Calculated properties

Calculations on LiGdO2 (Pnma, #62) with r2SCAN with the gap of HSE06, with independent particles yield a film's extinction coefficient k at 365 nm of 0.00 and a film's refractive index n at 365 nm of 1.96. Calculations on La5Os2O12 (C2/m, #12) with r2SCAN with the gap of HSE06, with independent particles yield a film's extinction coefficient k at 365 nm of 0.12 and a film's refractive index n at 365 nm of 2.62. Calculations on LiBa3Ir2O9 (P63/mmc) with r2SCAN with the gap of HSE06, with independent particles yield a film's extinction coefficient k at 365 nm of 0.72 and a film's refractive index n at 365 nm of 1.94. With r2SCAN, with independent particles, we obtain for MgPt3 (Pm-3m, #221) a film's extinction coefficient k at 365 nm of 2.94 and a film's refractive index n at 365 nm of 1.68. Calculations on MgFeGe (P4/nmm, #129) with r2SCAN, with independent particles yield a film's extinction coefficient k at 365 nm of 2.32 and a film's refractive index n at 365 nm of 2.88. Calculations on Mg3UN4 (I4/mmm, #139) with r2SCAN with the gap of HSE06, with independent particles yield a film's extinction coefficient k at 365 nm of 0.06 and a film's refractive index n at 365 nm of 3.04. Calculations on CuIr2Te4 (Fd-3m, #227) with r2SCAN, with independent particles yield a film's extinction coefficient k at 365 nm of 2.03 and a film's refractive index n at 365 nm of 2.41. With r2SCAN with the gap of HSE06, with independent particles, we obtain for InIr2O6 (P21/m) a film's extinction coefficient k at 365 nm of 1.16 and a film's refractive index n at 365 nm of 2.13. Calculations on ScRhGe (P-62m, #189) with r2SCAN, with independent particles yield a film's extinction coefficient k at 365 nm of 2.71 and a film's refractive index n at 365 nm of 2.44. Calculations on La8Ru3Ir2 (C2/m, #12) with r2SCAN, with independent particles yield a film's extinction coefficient k at 365 nm of 2.86 and a film's refractive index n at 365 nm of 2.46. Calculations on CaAgSb (Pnma) with r2SCAN with the gap of HSE06, with independent particles yield a film's extinction coefficient k at 365 nm of 3.08 and a film's refractive index n at 365 nm of 3.19. With r2SCAN, with independent particles, we obtain for Lu2In (P63/mmc, #194) a film's extinction coefficient k at 365 nm of 2.18 and a film's refractive index n at 365 nm of 2.40. With r2SCAN+rVV10, with independent particles, we obtain for Fe5Al6 (Immm, #71) a film's extinction coefficient k at 365 nm of 2.16 and a film's refractive index n at 365 nm of 2.58. With r2SCAN, with independent particles, we obtain for Tm2Cu2Hg (P4/mbm, #127) a film's extinction coefficient k at 365 nm of 2.10 and a film's refractive index n at 365 nm of 2.43. Calculations on C11b FeAl2 with r2SCAN, with independent particles yield a film's extinction coefficient k at 365 nm of 2.81 and a film's refractive index n at 365 nm of 3.22. With r2SCAN, with independent particles, we obtain for Y5AsSe4 (Immm, #71) a film's extinction coefficient k at 365 nm of 0.75 and a film's refractive index n at 365 nm of 2.31.